Computed values

ordered Sc0.5Al0.5B5N6 [Imm2]
functional: DFT-LDA
mean electron effective mass: 0.69 electron masses

MgZnSnO4 [Pmc21]
functional: r2SCAN meta-GGA
mean electron effective mass: 0.25 electron masses

ordered GeS0.5Se0.25Te0.25 [Cm]
functional: DFT (PBE)
remark: doubtful: the gap is so narrow that the bands may be inverted
mean electron effective mass: 0.11 electron masses

In3GaSe3S [Pm], sheet, 2 layers
functional: DFT-LDA
mean electron effective mass: 0.16 electron masses

WMoO6 [Pm], sheet, 2 layers
functional: DFT-LDA
mean electron effective mass: 0.49 electron masses

ordered W0.5Mo0.5Te2 [Pmma]
functional: optB88-vdW
remark: doubtful
mean electron effective mass: 0.49 electron masses

Sc3AlGa2N6 [C2/m]
functional: DFT (PBE)
remark: doubtful
mean electron effective mass: 0.47 electron masses

WMoS2Se2 [Cm]
functional: optB88-vdW
mean electron effective mass: 0.59 electron masses

Bi4Sb4S6Te5Se [Pm]
functional: DFT-LDA
mean electron effective mass: 0.37 electron masses

Y3In2Al3N8 [Cm]
functional: DFT (PBE)
mean electron effective mass: 0.48 electron masses

ordered In2Si1.5Ge0.5O7 [R-3m]
functional: DFT (PBE)
mean electron effective mass: 0.24 electron masses

ordered In0.25Al0.75As [Amm2]
functional: SCAN
remark: doubtful: the result may have an error that comes from the set-up or the analysis
mean electron effective mass: 0.24 electron masses

BiSbI6 [R3]
functional: PBE+D3(BJ)
mean electron effective mass: 0.49 electron masses

ordered BaI1.25Cl0.75 [Pm]
functional: DFT-LDA
mean electron effective mass: 0.64 electron masses

Cu3AgCl4 [P-43m]
functional: DFT-LDA
remark: doubtful: the gap is so narrow that the bands may be inverted
mean electron effective mass: 0.15 electron masses

GeBi2Te4 [R3m]
functional: r2SCAN meta-GGA
remark: doubtful
mean electron effective mass: 0.35 electron masses

Ga4TeSeS2 [Pm]
functional: rSCAN
mean electron effective mass: 0.34 electron masses

ordered Ge0.5Sn0.5HfO4 [P-4m2]
functional: DFT (PBEsol)
mean electron effective mass: 1.13 electron masses

ordered Cd0.6Hg0.2Zn0.2Te [Cm]
functional: PBE+D3(BJ)
mean electron effective mass: 0.04 electron masses

ordered Ge0.5Sn1.5SiN4 [Pm]
functional: WC
mean electron effective mass: 0.24 electron masses

ordered Sc0.375In0.125Ga0.5N [P1]
functional: DFT (PBEsol)
mean electron effective mass: 0.25 electron masses

Ba2H3NSe6 [P-62m]
functional: DFT (PBE)
remark: doubtful: the gap is so narrow that the bands may be inverted
mean electron effective mass: 0.50 electron masses

Ge2CO2 [I-4m2], 2D slab, 5 layers
functional: PBE+D3(BJ)
mean electron effective mass: 0.28 electron masses

ordered LiTa0.5Nb0.5O3 [R3]
functional: DFT (PBEsol)
remark: doubtful
mean electron effective mass: 3.42 electron masses